Calculated properties

Formula	System	Theory	Remark	Result
amorphous SiO<sub>2</sub> with 4.1 OH per 100 Å² of surface	MoCl5 adsorbed on a full inhibitor layer of 2,2,6,6-tetramethyl-3,5-heptanedione (enol) (bound by Hthd + OH* → C11H19O2* + H2O; 1.4 per nm²), less one molecule per cell,, surface cell area 1.45 nm²	transition-state theory on HSE06-D3(BJ)//r2SCAN+rVV10	not checked against measurements; one patch of a glass that a learned potential made; the slab has a lower form; with estimated vibrations	Arrhenius parameter E<sub>a</sub> of molecular desorption at 400 °C 1.24 eV; base-10 logarithm of the rate constant for desorption of the intact molecule in s⁻¹ at 250 °C 5.6; base-10 logarithm of the rate constant for desorption of the intact molecule in s⁻¹ at 400 °C 8.3; base-10 logarithm of the rate constant for desorption of the intact molecule in s⁻¹ at 550 °C 10.0
a-HfO<sub>2</sub> with 6.7 F/nm²	aniline adsorbed, surface cell area 1.19 nm²	transition-state theory on rev-vdW-DF2//r2SCAN+rVV10	not checked against measurements; includes a rearrangement of the surface; one patch of a glass that a learned potential made; the slab has a lower form	Arrhenius parameter E<sub>a</sub> of molecular desorption at 250 °C 1.22 eV; base-10 logarithm of the rate constant for desorption of the intact molecule in s⁻¹ at 150 °C 3.0; base-10 logarithm of the rate constant for desorption of the intact molecule in s⁻¹ at 250 °C 5.8; base-10 logarithm of the rate constant for desorption of the intact molecule in s⁻¹ at 350 °C 7.6; base-10 logarithm of the rate constant for desorption of the intact molecule in s⁻¹ at 450 °C 9.0
W(110) (clean surface)	WOCl4 adsorbed, surface cell area 1.13 nm²	transition-state theory on rev-vdW-DF2//r2SCAN+rVV10	this method missed its lab check on desorption; the adsorbed molecule has a nearly broken bond	Arrhenius parameter E<sub>a</sub> of molecular desorption at 250 °C 4.60 eV; base-10 logarithm of the rate constant for desorption of the intact molecule in s⁻¹ at 150 °C -36.6; base-10 logarithm of the rate constant for desorption of the intact molecule in s⁻¹ at 250 °C -26.1; base-10 logarithm of the rate constant for desorption of the intact molecule in s⁻¹ at 350 °C -19.0; base-10 logarithm of the rate constant for desorption of the intact molecule in s⁻¹ at 450 °C -13.9
N-bound WF<sub>5</sub> fragment from the reaction of WF<sub>6</sub> with surface N-H (byproduct HF) on amorphous Si<sub>3</sub>N<sub>4</sub> having 4.3 NH<sub>2</sub> and 4.3 NH per nm²	H2 adsorbed, surface cell area 1.16 nm²	transition-state theory on optB88-vdW//r2SCAN+rVV10	not checked against measurements; one patch of a glass that a learned potential made; the precursor's own reaction is doubtful; the slab has a lower form	Arrhenius parameter E<sub>a</sub> of molecular desorption at 250 °C 0.02 eV; base-10 logarithm of the rate constant for desorption of the intact molecule in s⁻¹ at 150 °C 12.6; base-10 logarithm of the rate constant for desorption of the intact molecule in s⁻¹ at 250 °C 12.7; base-10 logarithm of the rate constant for desorption of the intact molecule in s⁻¹ at 350 °C 12.7; base-10 logarithm of the rate constant for desorption of the intact molecule in s⁻¹ at 450 °C 12.7
TiN(111), with a full layer of F in the places of the next N	MoF6 adsorbed, 0.93 nm² cell	transition-state theory on r2SCAN+rVV10	not checked against measurements; includes a rearrangement of the surface	Arrhenius parameter E<sub>a</sub> of molecular desorption at 250 °C 2.02 eV; log₁₀ of the Arrhenius prefactor for desorption of the intact molecule, in s⁻¹, at 250 °C 15.9; base-10 logarithm of the rate constant for desorption of the intact molecule in s⁻¹ at 150 °C -8.2; base-10 logarithm of the rate constant for desorption of the intact molecule in s⁻¹ at 250 °C -3.5; base-10 logarithm of the rate constant for desorption of the intact molecule in s⁻¹ at 350 °C -0.4; base-10 logarithm of the rate constant for desorption of the intact molecule in s⁻¹ at 450 °C 1.8
amorphous Al<sub>2</sub>O<sub>3</sub> with 7.2 OH per 100 Å² of surface	pentanenitrile adsorbed, surface cell area 1.11 nm²	transition-state theory on rev-vdW-DF2//r2SCAN+rVV10	not checked against measurements; one patch of a glass that a learned potential made; the slab has a lower form	Arrhenius parameter E<sub>a</sub> of molecular desorption at 250 °C 0.96 eV; base-10 logarithm of the rate constant for desorption of the intact molecule in s⁻¹ at 150 °C 6.2; base-10 logarithm of the rate constant for desorption of the intact molecule in s⁻¹ at 250 °C 8.5; base-10 logarithm of the rate constant for desorption of the intact molecule in s⁻¹ at 350 °C 9.9; base-10 logarithm of the rate constant for desorption of the intact molecule in s⁻¹ at 450 °C 11.0
hydroxylated m-ZrO<sub>2</sub>(-111) surface (4.5 bridging OH/nm²)	MoO2Cl2 adsorbed on a full inhibitor layer of ethanol (bound by EtOH + OH* → C2H5O* + H2O; 4.5 per nm²), less one molecule per cell,, surface cell area 1.33 nm²	transition-state theory on optB88-vdW//r2SCAN+rVV10	not checked against measurements; with estimated vibrations	Arrhenius parameter E<sub>a</sub> of molecular desorption at 400 °C 1.84 eV; base-10 logarithm of the rate constant for desorption of the intact molecule in s⁻¹ at 250 °C 0.9; base-10 logarithm of the rate constant for desorption of the intact molecule in s⁻¹ at 400 °C 4.9; base-10 logarithm of the rate constant for desorption of the intact molecule in s⁻¹ at 550 °C 7.4
Mo(110) (clean surface)	(diisopropylamino)silane adsorbed on a full inhibitor layer of aniline (bound by aniline → C6H6N* + ½ H2; 2.6 per nm²), less one molecule per cell,, surface cell area 1.54 nm²	transition-state theory on r2SCAN+rVV10	not checked against measurements; with estimated vibrations	Arrhenius parameter E<sub>a</sub> of molecular desorption at 250 °C 3.60 eV; log₁₀ of the Arrhenius prefactor for desorption of the intact molecule, in s⁻¹, at 250 °C 18.7; base-10 logarithm of the rate constant for desorption of the intact molecule in s⁻¹ at 150 °C -24.2; base-10 logarithm of the rate constant for desorption of the intact molecule in s⁻¹ at 250 °C -15.9; base-10 logarithm of the rate constant for desorption of the intact molecule in s⁻¹ at 350 °C -10.4
amorphous Ta<sub>2</sub>O<sub>5</sub> with 4.7 OH per 100 Å² of surface	bis(ethylcyclopentadienyl)ruthenium adsorbed, surface cell area 1.27 nm²	transition-state theory on rev-vdW-DF2//r2SCAN+rVV10	not checked against measurements; one patch of a glass that a learned potential made; the slab has a lower form	Arrhenius parameter E<sub>a</sub> of molecular desorption at 250 °C 1.07 eV; base-10 logarithm of the rate constant for desorption of the intact molecule in s⁻¹ at 150 °C 5.0; base-10 logarithm of the rate constant for desorption of the intact molecule in s⁻¹ at 250 °C 7.4; base-10 logarithm of the rate constant for desorption of the intact molecule in s⁻¹ at 350 °C 9.1; base-10 logarithm of the rate constant for desorption of the intact molecule in s⁻¹ at 450 °C 10.2
amorphous TiO<sub>2</sub> with 4.1 OH per 100 Å² of surface	HfCl4 adsorbed on a full inhibitor layer of trimethoxy(propyl)silane (bound by Si(nPr)(OMe)3 + H* → SiC5H13O2* + CH4O; 2.0 per nm²), surface cell area 1.46 nm²	transition-state theory on r2SCAN+rVV10	not checked against measurements; it binds more strongly between the inhibitors; one patch of a glass that a learned potential made; with estimated vibrations	Arrhenius parameter E<sub>a</sub> of molecular desorption at 250 °C 1.43 eV; log₁₀ of the Arrhenius prefactor for desorption of the intact molecule, in s⁻¹, at 250 °C 18.5; base-10 logarithm of the rate constant for desorption of the intact molecule in s⁻¹ at 150 °C 1.4; base-10 logarithm of the rate constant for desorption of the intact molecule in s⁻¹ at 250 °C 4.7; base-10 logarithm of the rate constant for desorption of the intact molecule in s⁻¹ at 350 °C 6.9
Ru(0001) (clean surface)	benzoic acid adsorbed, surface cell area 1.01 nm²	transition-state theory on optB88-vdW//r2SCAN+rVV10	not checked against measurements	Arrhenius parameter E<sub>a</sub> of molecular desorption at 250 °C 2.61 eV; base-10 logarithm of the rate constant for desorption of the intact molecule in s⁻¹ at 150 °C -11.7; base-10 logarithm of the rate constant for desorption of the intact molecule in s⁻¹ at 250 °C -5.7; base-10 logarithm of the rate constant for desorption of the intact molecule in s⁻¹ at 350 °C -1.7; base-10 logarithm of the rate constant for desorption of the intact molecule in s⁻¹ at 450 °C 1.2